Within HSE06, SnSi3 (P3m1) (at 2 GPa) is found to have a calculated lowest direct band-gap energy E_dir of 0.746 eV. Within PBEsol, double antiperovskite Li6OSI2 (remark: without LO-TO splitting) is found to have a highest optical phonon frequency at Γ of 541 cm-1. Within evGW0@r2SCAN, bismuthinite (Bi2S3) (-0.75% biaxial strain in the (100) plane) is found to have a calculated band gap E_g of 1.9 eV. As measured, unstrained Bi2S3 (Pnma) has a band gap of 1.3 eV (298 K). Within HSE06, TaVN2 (Pmn21) (remark: doubtful: it includes the strain energy of another functional's geometry) is found to have a heat of formation of -0.8 eV atom⁻¹.